DFT results

When ordered In0.25Ga0.75Ni (space group R-3m) ([11-20] axis strained uniaxially by +4.5%) is calculated with PET-OMat-S (machine-learned potential), the total energy per atom referenced to zero strain is 8.864 meV per atom and the uniaxial stress σ (positive in tension) is 4.703 GPa.
When Ba2AsH (space group P4/nmm) is calculated with HSE, the bulk modulus K is 35 GPa.